Simulation summary

Within DFT (PBEsol), Mg substituting for Ti in corundum-type Ti2O3 (R-3c) (1 in 16) is found to have a substitution energy E_sub of 0.02 eV.
Within PET-MAD-S 1.6 (machine-learned potential), a substitutional Sc impurity at the Ga site in Ga2Te5 (I4/m) (1 in every 8 substituted) is found to have a substitution energy E_sub of -1.57 eV.
Within optB88-vdW, a substitutional Mn impurity at the In site (site 2 of 2) in monoclinic InO4V (C2/m) (1 in every 4 substituted) (remark: doubtful: it includes the strain energy of another functional's geometry) is found to have a substitution energy E_sub of 0.00 eV.
Within HSE06 hybrid DFT, a substitutional B impurity at the C site (site 5 of 6) in C6Mo3Si2Ti (P3m1) (1 in every 24 substituted) (remark: doubtful: the cells may differ in a second way, such as a distortion that only some of them made, so their differences needn't come from the stated change) is found to have a substitution energy E_sub of 0.37 eV.